Formula & Symmetry & Case & experimental value & Functional & Remark & net spin moment [Bohr magnetons per atom] \\
\hline
CdMnO2 & C2/m & - & - & r2SCAN meta-GGA & - & 0.00 \\
L12 MnNi3 & Pm-3m & - & saturation moment per atom = 1.1 μB (Cu3Au type, 0 K, ordered state) & SCAN & - & 1.38 \\
Cs2AgTiF6 & Fm-3m & on the lattice of Rb2AgTiF6 & - & HSE06 hybrid DFT & - & 0.10 \\
K2NiF4-type SRO214 & - & biaxially strained by +1.6% in the (001) plane, cell otherwise fixed & - & GGA-PBE & - & 0.17 \\
Sb2TaVO8 & P-1 & - & - & r2SCAN meta-GGA & - & 0.00 \\
spinel Ni3O4 & - & under 8 GPa & - & GGA-PBEsol & - & 0.01 \\
VOCl (vanadium(III) oxide chloride) & - & isolated sheet, biaxial strain ε∥ = +2.4% & - & GGA-PBEsol & - & 0.67 \\
Ni2OsSi & Fm-3m & in the unit cell of MnNi2Si & - & DFT-LDA & - & 0.00 \\
AlNiY2O6 & R-3 & - & - & GGA-PBEsol & - & 0.10 \\
BiCrSrPbSe6 & F-43m & - & - & r2SCAN meta-GGA & - & 0.30 \\
Co9NbTaTi & Amm2 & - & - & GGA-PBE & - & 0.47 \\
MnCdTe2 & Cm & ε = +3% along [100], all other strain components zero & - & HSE06 hybrid DFT & - & 0.00 \\
NiCoRu & P3m1 & +3% equibiaxial strain in (0001) & - & GGA-PBEsol & doubtful & 0.59 \\
hexagonal NiMnGe & P63/mmc & -2% equibiaxial strain in (0001) & - & GGA-PBE & - & 0.91 \\
CrTiNbN3 & P-3m1 & +3.6% uniaxial strain along [0001] & - & rSCAN & - & 0.41 \\
SbInNi2O6 & R3 & - & - & GGA-PBEsol & - & 0.00 \\
TaPb2FeO6 & Fm-3m & +1% equibiaxial strain in (111) & - & GGA-PBEsol & doubtful & 0.50 \\
Ni5Th & P6/mmm & - & - & GGA-PBEsol & - & 0.16 \\
Cr2LaP2 & Pmmn & - & - & GGA-PBE & - & 0.00 \\
Co & Fm-3m & - & saturation moment per atom = 1.7 μB (close-packed cubic) & r2SCAN meta-GGA & - & 1.86 \\
rutile VO2 & P42/mnm & on the lattice of TiO2 & - & PBEsol+U & - & 0.33 \\
Sn4CuFe6 & R-3m & under 20 GPa & - & DFT-LDA & - & 0.92 \\
ordered MnS0.5Se0.5 & C222 & strained +1.12% in shear between [001] and [100] & - & RPBE & - & 0.00 \\
VNbS4 & - & sheet & - & HSEsol & - & 0.33 \\